Computed values

When a Bi2 In6 Ni1(101̄0) slab (P6̄2m, no. 189) (20.6 Å slab) is calculated with r²SCAN+rVV10 (remark: doubtful: the cells may differ in a second way, such as a distortion that only some of them made, so their differences needn't come from the stated change), the specific surface energy is 0.48 J m-2.
We ran HSE on a Br4 Cs2 I2 Sn1(100) slab (I4/mmm, no. 139) (15.9 Å slab) and found that its average nearest-neighbour interatomic distance is 2.956 Å, its slab thickness d between the centres of the outermost atoms is 15.82 Å and its closest atom–atom distance is 2.605 Å.
We ran WC on In2 Pd1 Zr1 (Cmcm, no. 63) and found that its near-Fermi-level density of states (DOS, window half-width ≈ 0.2 eV) is 0.599 states/eV per atom.
We ran HSE on an Au1 Ga1 Zr1(110) slab (Pnma, no. 62) (6.9 Å slab) (remark: doubtful: it includes the strain energy of another functional's geometry) and found that its specific surface energy is 1.79 J m-2.
We ran r²SCAN+rVV10 on Au at the Cu position (Au_Cu) in As4 Cu1 La2 Ni3 (P4̄m2, no. 115) (1-in-4 replacement) (remark: doubtful: it includes the strain energy of another functional's geometry) and found that its substitution energy is 0.47 eV.
When Pd3 Te4 (C2/m, no. 12) is calculated with GGA-PBEsol, the incompressibility is 90 GPa.
We ran MACE-MPA-0 (machine-learned potential) on Pt2Ni3 (Pm) and found that its E_form is -0.04 eV per atom.
We ran r²SCAN on Au1 Na2 Sn3 (P6₃/mmc, no. 194) and found that its E_form is -0.31 eV per atom.